## wurtzite AlN co-doped with Mg (16.7% of cation sites) and V (8.33% of cation sites), fully relaxed, single Al36Mg8V4N48 SQS
DFT-PBEsol results
remark: not checked against measurements
lattice constant a: 3.163 Å
lattice constant c: 5.012 Å

## B19 MoRh (space group Pmma), axes b < a < c
RPBE results
remark: the lattice has imaginary phonons at 295 K in one or more functionals
lattice constant a: 4.451 Å
lattice constant b: 2.767 Å
lattice constant c: 4.860 Å

## layered hexagonal (held flat) GaN with Sc on 33.3% of the cation sites, clamped to the wurtzite phase's (0001) plane at +3% biaxial strain, one quasi-random Ga32Sc16N48 cell
r2SCAN+rVV10 results
remark: not checked against measurements
lattice constant a: 3.398 Å
lattice constant c: 4.629 Å

## wz-Al0.67Sc0.33N with a cation-site La concentration of 8.33%, (0001) growth plane, +1% biaxial strain, disorder represented by a single quasi-random Al28Sc16La4N48 supercell
DFT (r2SCAN) results
remark: not checked against measurements
lattice constant a: 3.367 Å
lattice constant c: 5.056 Å

## Hf0.5Zr0.5O2 (Pca2₁), (101) growth plane, +1% biaxial strain, disorder represented by a single quasi-random Hf16Zr16O64 supercell
DFT (r2SCAN) results
remark: not checked against measurements
lattice constant a: 5.270 Å
lattice constant b: 5.101 Å
lattice constant c: 5.081 Å

## chromium-doped AlN, hexagonal BN-like polymorph with planarity enforced, 41.7% cation-site doping, fully relaxed, single Al28Cr20N48 SQS
DFT (r2SCAN) results
remark: not checked against measurements; an electronic state is unsure
lattice constant a: 3.368 Å
lattice constant c: 4.132 Å

## gallium-doped Al0.67Sc0.33N, hexagonal BN-like polymorph with planarity enforced, 8.33% cation-site doping, in-plane cell vectors of the wurtzite phase's (0001) plane scaled by +1% biaxial strain, one special quasi-random Al28Sc16Ga4N48 cell
DFT (LDA) results
remark: not checked against measurements
lattice constant a: 3.280 Å
lattice constant c: 4.406 Å

## zinc blende AlN with Sc on 45.8% of the cation sites, stress-free, one quasi-random Al26Sc22N48 cell
DFT-PBEsol results
lattice constant a: 4.590 Å